Calculated properties

At the binary-encounter-Bethe (BEB) theory on Hartree-Fock orbitals with an ωB97M-V threshold level, gaseous AlS (name: aluminium monosulfide) (remark: this method missed its lab check) shows a total electron ionization (EI) cross-section maximum of 8.30 Å². According to binary-encounter-Bethe (BEB) theory on Hartree-Fock orbitals with an ωB97M-V threshold, gaseous BCl3(NHMe2) (name: trichloro(dimethylamine)boron) (remark: this method missed its lab check) has a total electron ionization (EI) cross-section maximum of 18.6 Å². According to binary-encounter-Bethe (BEB) theory on G0W0 levels//ωB97X-D3(BJ), gaseous HfI(NMe2) (name: (dimethylamido)iodohafnium) (remark: not checked against measurements) has a total electron ionization (EI) cross-section maximum of 20.2 Å² and a peak position of the electron-impact ionization cross section of 60 eV. According to binary-encounter-Bethe (BEB) theory on G0W0 levels//ωB97X-D3(BJ), gaseous HfF(NH3) (name: amminefluorohafnium) (remark: not checked against measurements) has a total electron ionization (EI) cross-section maximum of 11.6 Å² and a peak position of the electron-impact ionization cross section of 60 eV. According to binary-encounter-Bethe (BEB) theory on G0W0 levels//ωB97X-D3(BJ), gaseous Cu(thd) (name: (2,2,6,6-tetramethyl-3,5-heptanedionato)copper) (remark: not checked against measurements) has a total electron ionization (EI) cross-section maximum of 37.0 Å² and a peak position of the electron-impact ionization cross section of 80 eV. At the binary-encounter-Bethe (BEB) theory on G0W0 levels//ωB97X-D3(BJ) level, gaseous Si(GeH3)F3 (name: trifluoro(germyl)silane) (remark: this method missed its lab check) shows a total electron ionization (EI) cross-section maximum of 9.86 Å². At the binary-encounter-Bethe (BEB) theory on G0W0 levels//ωB97X-D3(BJ) level, gaseous VO(OMe)2 (name: dimethoxooxovanadium) (remark: not checked against measurements) shows a total electron ionization (EI) cross-section maximum of 14.8 Å² and a peak position of the electron-impact ionization cross section of 87 eV. At the binary-encounter-Bethe (BEB) theory on Hartree-Fock orbitals with an ωB97M-V threshold level, gaseous B(vinyl) (name: vinylboron) (remark: this method missed its lab check) shows a total electron ionization (EI) cross-section maximum of 7.00 Å². According to binary-encounter-Bethe (BEB) theory on G0W0 levels//ωB97X-D3(BJ), gaseous Ti(NH2)2(NMe2)2 (name: diamidobis(dimethylamido)titanium) (remark: not checked against measurements) has a total electron ionization (EI) cross-section maximum of 28.2 Å² and a peak position of the electron-impact ionization cross section of 74 eV. According to binary-encounter-Bethe (BEB) theory on G0W0 levels//ωB97X-D3(BJ), gaseous ZrH2F (name: fluorodihydridozirconium) (remark: not checked against measurements) has a total electron ionization (EI) cross-section maximum of 7.26 Å² and a peak position of the electron-impact ionization cross section of 72 eV. According to binary-encounter-Bethe (BEB) theory on G0W0 levels//ωB97X-D3(BJ), gaseous Hf(EtCp) (name: (ethylcyclopentadienyl)hafnium) (remark: not checked against measurements) has a total electron ionization (EI) cross-section maximum of 24.9 Å² and a peak position of the electron-impact ionization cross section of 63 eV. At the binary-encounter-Bethe (BEB) theory on Hartree-Fock orbitals with an ωB97M-V threshold level, gaseous SF2Br (name: bromodifluorosulfur) (remark: this method missed its lab check) shows a total electron ionization (EI) cross-section maximum of 8.05 Å². At the binary-encounter-Bethe (BEB) theory on G0W0 levels//ωB97X-D3(BJ) level, gaseous SiH(NH2)2 (name: diamidohydridosilicon) (remark: this method missed its lab check) shows a total electron ionization (EI) cross-section maximum of 9.69 Å². At the binary-encounter-Bethe (BEB) theory on G0W0 levels//ωB97X-D3(BJ) level, gaseous BBrI2 (name: bromodiiodoborane) (remark: this method missed its lab check) shows a total electron ionization (EI) cross-section maximum of 17.0 Å². According to binary-encounter-Bethe (BEB) theory on Hartree-Fock orbitals with an ωB97M-V threshold, gaseous Ge(hmds)2 (name: bis(bis(trimethylsilyl)amido)germanium) (remark: this method missed its lab check) has a total electron ionization (EI) cross-section maximum of 53.2 Å². At the binary-encounter-Bethe (BEB) theory on Hartree-Fock orbitals with an ωB97M-V threshold level, gaseous AlH3(SMe2) (name: (dimethyl sulfide)trihydridoaluminium) (remark: this method missed its lab check) shows a total electron ionization (EI) cross-section maximum of 13.7 Å². According to binary-encounter-Bethe (BEB) theory on G0W0 levels//ωB97X-D3(BJ), gaseous HfCl(NMe2) (name: chloro(dimethylamido)hafnium) (remark: not checked against measurements; the spin-orbit correction may lower a closed shell slightly too much) has a total electron ionization (EI) cross-section maximum of 17.8 Å² and a peak position of the electron-impact ionization cross section of 65 eV. According to binary-encounter-Bethe (BEB) theory on G0W0 levels//ωB97X-D3(BJ), gaseous ReBr3 (name: rhenium tribromide) (remark: not checked against measurements) has a total electron ionization (EI) cross-section maximum of 18.5 Å² and a peak position of the electron-impact ionization cross section of 62 eV. At the binary-encounter-Bethe (BEB) theory on G0W0 levels//ωB97X-D3(BJ) level, gaseous POF (name: fluorooxophosphorus) (remark: this method missed its lab check) shows a total electron ionization (EI) cross-section maximum of 5.36 Å². At the binary-encounter-Bethe (BEB) theory on G0W0 levels//ωB97X-D3(BJ) level, gaseous B(SMe)3 (name: tris(methanethiolato)borane) (remark: this method missed its lab check) shows a total electron ionization (EI) cross-section maximum of 23.7 Å². At the binary-encounter-Bethe (BEB) theory on G0W0 levels//ωB97X-D3(BJ) level, gaseous Ta(NtBu)(NH2) (name: amido(tert-butylimido)tantalum) (remark: not checked against measurements) shows a total electron ionization (EI) cross-section maximum of 23.6 Å² and a peak position of the electron-impact ionization cross section of 68 eV. At the binary-encounter-Bethe (BEB) theory on Hartree-Fock orbitals with an ωB97M-V threshold level, gaseous SnMe3(NMe2) (name: (dimethylamido)trimethyltin) (remark: this method missed its lab check) shows a total electron ionization (EI) cross-section maximum of 20.8 Å². According to binary-encounter-Bethe (BEB) theory on G0W0 levels//ωB97X-D3(BJ), gaseous AlBr3(C2H4) (name: tribromo(ethylene)aluminium) (remark: this method missed its lab check) has a total electron ionization (EI) cross-section maximum of 20.9 Å². At the binary-encounter-Bethe (BEB) theory on Hartree-Fock orbitals with an ωB97M-V threshold level, gaseous CrO2(OEt)2 (name: diethoxodioxochromium) (remark: not checked against measurements; its ionization threshold is unsure) shows a total electron ionization (EI) cross-section maximum of 17.8 Å² and a peak position of the electron-impact ionization cross section of 92 eV.